Calculated properties

## ruthenium aluminide in Pm-3m, cubic, bromine interstitial (Br_i), Br2 partial pressure of 1 bar, provided no compound precipitates
RPBE on rescaled r²SCAN geometries results
remark: not checked against measurements; the small cell strains the interstitial, raising its energy
log10 of the equilibrium concentration of dissolved Br in atoms per host atom at 100 °C: -99.7
log10 of the equilibrium concentration of dissolved Br in atoms per host atom at 400 °C: -57.6
log10 of the equilibrium concentration of dissolved Br in atoms per host atom at 800 °C: -37.9

## cobalt in Fm-3m, cubic, Br at a vacancy trap site, ferromagnetic, equilibrium vacancy concentration, p(Br2) = 1 bar, assuming no compound formation
PBEsol on rescaled RPBE geometries results
remark: not checked against measurements
log10 of the equilibrium concentration of dissolved Br in atoms per host atom at 100 °C: -36.4
log10 of the equilibrium concentration of dissolved Br in atoms per host atom at 400 °C: -21.9
log10 of the equilibrium concentration of dissolved Br in atoms per host atom at 800 °C: -15.1